First-principles data

| compound | space group | case | method | remark | result |
|---|---|---|---|---|---|
| tetragonal Y2ZnAl(110) | P4/mmm | 10.0 Å slab | DFT (r2SCAN) | - | average nearest-neighbor distance ⟨d_NN⟩ 3.067 Å; distance between the top and bottom atomic planes of the slab 7.750 Å; shortest interatomic distance 3.036 Å |
| In7GaSe8 | - | 2D sheet | r²SCAN+D3(BJ)-ATM | doubtful | ionisation energy 6.16 eV |
| monoclinic SnGeSeTe(010) | Cc | 12.6 Å slab | DFT-PBEsol | - | average nearest-neighbor distance ⟨d_NN⟩ 2.689 Å; distance between the top and bottom atomic planes of the slab 10.73 Å; shortest interatomic distance 2.548 Å |
| orthorhombic La2RuFeSi4(010) | Amm2 | 8.4 Å slab | DFT-PBEsol | - | WF 3.78 eV |
| Cu2Sb-type MnAlGe | P4/nmm | palladium-for-manganese substitution (Pd_Mn), 1 of 8 replaced | PBEsol+DMFT | - | max. long-lived d moment (PM state) 2.397 μ_B; maximum equal-time d-shell moment 2.854 μ_B |
| NbPd | P4/mmm | (110) surface, 11.8 Å film | BLYP | doubtful: it includes the strain energy of another functional's geometry | γ_surf 1.49 J m-2 |
| monoclinic ScInAl2N4 | C2/m | cadmium-for-aluminum substitution (Cd_Al), 1 of 8 replaced | DFT-PBEsol | doubtful | energy of substitution 5.27 eV |
| tetragonal La4PSe2S | I4/mmm | - | HSE12s | - | V/N 27.3 Å^3/atom |
| orthorhombic Pb6Sn2Se3Te5 | Amm2 | neutral interstitial lead (Pb_i), pure-element reservoirs, 32-atom supercell | vdW-DF3-opt1 | doubtful: it includes the strain energy of another functional's geometry | E_form 1.88 eV |
| tetragonal SrCaCoMoO6 | I-4 | - | MS-PBEl | - | net magnetic moment μ 0.10 μB per atom |
| Pb3SnSe3Te | Amm2 | neutral Pb-on-Sn antisite, 32-atom cell, from the pure elements | PET-MAD-S 1.6 (machine-learned potential) | - | E_form -0.52 eV |
| monoclinic MgNi6In5(100) | C2/m | 19.6 Å slab | DFT (LDA) | doubtful: it includes the strain energy of another functional's geometry | γ_surf 1.36 J m-2 |
| Fr2TaCl6 | Fm-3m | (111) surface, 18.0 Å film | DFT-PBEsol | - | WF 3.22 eV |
| CuGeO3 | P21/c | (010) surface, 10.1 Å film | r²SCAN+D3(BJ) | - | electron affinity χ 5.93 eV |
| cubic Ca6TiO8 | Fm-3m | nitrogen-for-oxygen substitution (N_O) (5-fold site), 12.5% N-doped | DFT-PBEsol | doubtful: two programs disagree under PBEsol | highest spin moment of any atom 0.468 μ_B |
| monoclinic BaTa2S6 | C2/m | - | DFT (LDA) | doubtful: it includes the strain energy of another functional's geometry | formation energy -1.22 eV/atom |